Calculated properties

When SiN(C(CH3)(NCH(CH3)2))(CH(CH3)2)(ad) on the (110) face of CoSi2 ending in a mixed Co–Si layer is calculated with rev-vdW-DF2 (remark: this method missed its lab check), the E_form using CH4, NH3, SiH4 and H2 gases as references is 4.51 eV.
We ran rev-vdW-DF2 on Ti(CH3CH(CH3)O)2 adsorbed on Si-terminated C54-TiSi2(111) (remark: this method missed its lab check) and found that its reaction energy to form it from solid titanium and gaseous CH4, H2O and H2 is 0.75 eV.
When vacant O site near the junction of Si2N2O with the (001) surface of Si (2.3 Å deep in amorphous Si2N2O measured from interface 2, site bonded to 2 Si atoms, Fermi level at the VBM of Si, O2 molecules as reservoir) is calculated with HISS (remark: one site in one model; not checked against measurements), the defect formation energy in charge state 0 is 5.65 eV.
We ran HSE on F on O's site in amorphous In-Ga-Zn oxide (In:Ga:Zn = 2:1:1) (at an O site originally bonded to In at 2.10 Å, In at 2.17 Å, In at 2.19 Å, In at 2.38 Å, Fermi level at the conduction band minimum, against ½F2 and ½O2) (remark: a learned potential made the glass; not checked against measurements; one site in one model; the ion has left its site, so it's more like an interstitial near a neutral vacancy) and found that its formation energy in charge state -1 is 0.69 eV.
We ran rev-vdW-DF2 on CH adsorbed on Si-terminated HfSi(210) (axes b < c < a) (remark: this method missed its lab check) and found that its formation energy with CH4(g) and H2(g) as reference states is 1.06 eV.
We ran HSE on F_O in amorphous In-Ga-Zn-O (In:Ga:Zn = 1:4:1) (for EF at the conduction band minimum and ½F2 and ½O2 reservoirs, at the oxygen site formerly bound to gallium at 1.88, 1.89 and 2.00 Å) (remark: a learned potential made the glass; not checked against measurements; one site in one model; may include the glass's own relaxation; the ion has left its site, so it's more like an interstitial near a neutral vacancy; includes a lasting rearrangement of the glass) and found that its formation energy in charge state -1 is 0.54 eV.
We ran HISS on one added water molecule (whole or as two hydroxyls) in amorphous In-Zn oxide (In:Zn = 1:1) (at a site beside a void where it rests at charge 0 as two hydroxyls, with O bonded to Zn at 1.95 Å, Zn at 2.12 Å, In at 2.15 Å, and O bonded to Zn at 2.01 Å, Zn at 2.14 Å, Zn at 2.23 Å, Fermi level at the conduction band minimum, against water vapour) (remark: a learned potential made the glass; not checked against measurements, and a related check on crystals missed; without dispersion; one site in one model; includes a lasting rearrangement of the glass) and found that its formation energy in charge state 0 is -0.53 eV.
When interstitial F in loosely packed, low-density amorphous InGaZnO4 (5.24 g/cm³) (fluoride site at q = -1, bond lengths F–Ga 1.85 Å and F–Zn 2.17 Å, EF at the CBM, referenced to ½F2) is calculated with HISS (remark: a learned potential made the glass; not checked against measurements; one site in one model), the formation energy in charge state -1 is -4.24 eV.
We ran DD-PBE0 on F interstitial in amorphous In-Zn-O (In:Zn = 1:5) (site of a twofold-coordinated fluoride anion at charge -1, F–Zn distances of 1.98 and 1.98 Å, Fermi energy at the conduction band edge, with respect to ½F2) (remark: a learned potential made the glass; not checked against measurements; one site in one model) and found that its formation energy in charge state -1 is -3.45 eV.
We ran HSE06 (relaxed in HSE06) on amorphous indium gallium oxide (1:5 In:Ga) with one O replaced by N (for EF at the conduction band minimum and ½N2 and ½O2 reservoirs, at the oxygen site formerly bound to gallium at 1.84, 1.84 and 1.92 Å) (remark: a learned potential made the glass; not checked against measurements, and a related check on crystals missed; one site in one model; includes a lasting rearrangement of the glass) and found that its formation energy in charge state +1 is 5.21 eV.
We ran RPBE//rev-vdW-DF2 on Si-precovered Ru(0001) (15.7 Si per nm²) with adsorbed RuF (in-plane cell area 1.02 nm²) (remark: the same calculation in rev-vdW-DF2 missed its lab check on clean surfaces; the layer is metastable) and found that its formation energy w.r.t. Ru(s) + HF(g) + H2(g) is -0.67 eV and its coverage-induced change in adsorption energy from the clean surface (positive if weaker) is -0.94 eV.
We ran r²SCAN+rVV10//rev-vdW-DF2 on SiCl2N(C(CH3)(NCH(CH3)2))(CH(CH3)2)(ad) on the (111) face of NiSi ending in a mixed Ni–Si layer (remark: the same calculation in rev-vdW-DF2 missed its lab check) and found that its formation energy relative to CH4(g), NH3(g), SiH4(g), HCl(g) and H2(g) is 3.23 eV.
When IrCl(CO) on the (111) surface of iridium is calculated with r²SCAN+rVV10//rev-vdW-DF2 (remark: the same calculation in rev-vdW-DF2 missed its lab check), the formation energy relative to Ir(s), CH4(g), H2O(g), HCl(g) and H2(g) is 0.87 eV.
When SiClOC(CH3)(CHC(CH3)(O)) adsorbed on Sc/Si-terminated ScSi(010) (axes c < a < b) is calculated with optB88-vdW//rev-vdW-DF2 (remark: the same calculation in rev-vdW-DF2 missed its lab check; the program warned about an electronic state), the formation energy relative to CH4(g), H2O(g), SiH4(g), HCl(g) and H2(g) is 0.35 eV.
We ran rev-vdW-DF2 on Al(CH3CH(CH2)CH3)I adsorbed on Al-terminated θ-CuAl2(001) (remark: this method missed its lab check) and found that its reaction energy to form it from solid aluminum and gaseous CH4, HI and H2 is 0.30 eV.
When Mo((CH3)3CN)2(N(CH3)2)2(NH) adsorbed on Mo/N-terminated β-Mo2N(001) is calculated with optB88-vdW//rev-vdW-DF2 (remark: the same calculation in rev-vdW-DF2 missed its lab check), the reaction energy to form it from solid molybdenum and gaseous CH4, NH3 and H2 is 5.00 eV.